DFT results

Ti2CuSb3 (P-4m2), (110) surface by DFT (r2SCAN) -> surface formation energy 0.6 J/m2
MgSbF5(010) surface (#15) by r²SCAN+rVV10 -> surface formation energy 0.4 J/m2